| compound | symmetry | system | measured | functional | remark | result |
|---|---|---|---|---|---|---|
| Li2Sn2Se3 | P-1, triclinic | lead substitutional on tin, 1/10 substitution | - | DFT (PBEsol) | - | ΔE_sub -0.15 eV |
| YNbSi | P4/nmm, tetragonal | - | - | r2SCAN meta-GGA | - | N(E) within ~0.4 eV of EF 0.756 states/eV per atom |
| GdRu2B2 (001) surface | Fddd, orthorhombic | t_film = 9.7 Å | - | DFT (PBEsol) | - | N(E) within ~0.2 eV of EF 0.265 states/eV per atom; near-EF spin polarization 2.49 %; largest on-site spin moment 6.949 Bohr magnetons |
| NiTa2Se6 | C2/m, monoclinic | two-dimensional (2D) nanosheet, 2-layer-thick film | - | r²SCAN+rVV10 | - | work function 5.27 eV |
| Sc2Sb2Se3Te3 | Cm | sheet, 1 layer | - | vdW-DF3-opt1 | doubtful | IP 5.07 eV |
| ScMn4Al8 | I4/mmm, tetragonal | neutral aluminum on the manganese site, 26-atom supercell | - | DFT (PBEsol) | - | N(E) within ~0.4 eV of EF 0.613 states/eV per atom |
| La6Ag5Al | - | (010)-cut slab, roughly 8 Å in thickness, a {110} face of the cubic parent, outermost silver substituted with gold | - | r2SCAN meta-GGA | - | work function 2.94 eV |
| PdPtSe4 | P21/c | - | - | DFT-LDA | doubtful: it includes the strain energy of another functional's geometry | mixing enthalpy with respect to Pbca PdSe2 and Pbca PtSe2 -3.105 meV/atom |
| TiSiO4 | F-43m | neutral Li interstitial, 24-atom cell | - | r2SCAN meta-GGA | - | largest atomic shift in the host crystal 0.061 angstrom |
| YNi4Sb2 | P42/mnm, tetragonal | neutral antimony on the yttrium site, 28-atom supercell | - | HSE06 hybrid DFT | - | N(E) within ~0.4 eV of EF 0.499 states/eV per atom |
| Ca2Pt4ZnSn3 | P-4m2, tetragonal | neutral vacant tin site (4-fold site), 30-atom supercell | - | r2SCAN meta-GGA | - | N(E) within ~0.4 eV of EF 0.468 states/eV per atom |
| Hf3GeO8 | P2/m, monoclinic | neutral vacant hafnium site (site 2 of 2), 24-atom supercell | - | r2SCAN meta-GGA | - | net magnetic moment of the simulation cell (spin only) 4 Bohr magnetons; largest on-site spin moment 0.726 Bohr magnetons |
| SrTiO3 | R-3 | (10-11) surface, 4.4 Å film | SrTiO3 (Pm-3m): electron affinity = 3.9 eV | HSE06 hybrid DFT | - | EA 1.13 eV |
| Sc4Pt2CuZn | R-3m | (11-20) surface, 6.9 Å film | - | HISS | - | N(E) within ~0.2 eV of EF 0.563 states/eV per atom |
| InAl3Sb4 (010) surface | Cm, monoclinic | t_film = 8.9 Å | - | HSE06 hybrid DFT | - | computed lowest direct bandgap 1.771 eV |
| Mg3Zn4S7 | Cm, monoclinic | neutral fluorine at an interstitial site, 42-atom supercell | - | HSE06 hybrid DFT | - | computed widest gap in the density of states around EF 3.749 eV; computed occupied-unoccupied gap 0.000 eV |
| Ca2Ag4Zn3Al | C222, orthorhombic | - | - | r2SCAN meta-GGA | doubtful | N(E) within ~0.4 eV of EF 0.397 states/eV per atom |
| GaAlS3 (010) surface | Pnma, orthorhombic | t_film = 5.3 Å | - | vdW-DF2 | - | IP 6.69 eV |
| Sr4Ni2Pt6Si3Ge5 | Fmm2, orthorhombic | - | - | HSE06 hybrid DFT | - | computed energy gap 0.00 eV |
| AgCu9 (110) surface | Pmmm, orthorhombic | t_film = 8.3 Å | - | DFT (PBEsol) | doubtful | N(E) within ~0.2 eV of EF 0.377 states/eV per atom |
| Ti3MoRu2 (101) surface | P4/mmm, tetragonal | t_film = 11.6 Å | - | r2SCAN meta-GGA | - | surface energy per unit area 2.82 J m-2 |
| Zr2CSi | Pmn21 | (100) surface, 8.0 Å film | - | DFT (PBEsol) | - | work function 3.08 eV |
| Ti5NiSb3 | P63/mcm | Hf substituting for Ti (8-fold site), 1 in 20 | - | HSE06 hybrid DFT | - | ΔE_sub 0.37 eV |
| dinickel silicide (Ni2Si) | - | (100)-cut slab, about 8 Å thick, with platinum in place of the outermost nickel | - | HSE06 hybrid DFT | - | work function 5.10 eV |
| Sc8Te | P-62m, hexagonal | neutral boron at an interstitial site, Sc-rich limit, 27-atom supercell | - | r²SCAN+D3(BJ)-ATM+SOC | doubtful: it includes the strain energy of another functional's geometry | formation energy -0.23 eV |
| Ba3SrTa2O9 | P-3m1, trigonal | aluminum substitutional on tantalum, 1/4 substitution | - | MS0 | - | computed widest gap in the density of states around EF 2.388 eV; computed occupied-unoccupied gap 0.873 eV |
| Co4AsP3S4 | Cm, monoclinic | - | - | evGW@r²SCAN | doubtful | computed energy gap 1.42 eV |
| TiMo2Se6 | P3m1, trigonal | neutral vacant selenium site (site 3 of 6), 36-atom supercell | - | GFN1-xTB (tight binding) | doubtful: it relaxed to a cell whose proportions differ from the given one's by over 8% | N(E) within ~0.4 eV of EF 0.555 states/eV per atom |
| magnesium boron nitride (Mg3BN3) | P4/mmm, tetragonal | carbon substitutional on boron, 1/8 substitution | - | DFT (PBEsol) | - | computed occupied-unoccupied gap 0.000 eV |
| B1 potassium hydride | - | neutral potassium interstitial, 32-atom supercell | - | r2SCAN meta-GGA | doubtful | net magnetic moment of the simulation cell (spin only) 0.210 Bohr magnetons; largest on-site spin moment 0.002 Bohr magnetons |
| NaInSi2O6 (001) surface | C2/c, monoclinic | t_film = 5.1 Å | - | vdW-DF2 | doubtful: it includes the strain energy of another functional's geometry | surface energy per unit area 1.39 J m-2 |
| LaMnRuP2 | I-4m2, tetragonal | neutral phosphorus interstitial, 25-atom supercell | - | rev-vdW-DF2 | - | N(E) within ~0.4 eV of EF 0.610 states/eV per atom |